First-principles data

RhOF (Pmmn) was studied in r2SCAN+SOC, where its spin splitting ΔEVB equals 0.00 meV, its spin-splitting parameter α of the valence band equals 0.00 eV Å, its conduction-band spin splitting Δc equals 0.00 meV and its spin-splitting coefficient αCB equals 0.00 eV Å.
Within r2SCAN+SOC, C₆H₅NS₄ (P2₁/c) is found to have a spin splitting ΔEVB of 0.00 meV, a spin-splitting parameter α of the valence band of 0.00 eV Å, a conduction-band spin splitting Δc of 0.00 meV and a spin-splitting coefficient αCB of 0.00 eV Å.
Within r2SCAN+SOC, Ag2In2GeS6 (Cc) is found to have a spin splitting ΔEVB of 0.00 meV and a conduction-band spin splitting Δc of 0.00 meV.
Within r2SCAN+SOC, Ca₂SnGeTe₄ (P2/m) is found to have a spin splitting ΔEVB of 0.00 meV, a spin-splitting parameter α of the valence band of 0.00 eV Å, a conduction-band spin splitting Δc of 0.00 meV and a spin-splitting coefficient αCB of 0.00 eV Å.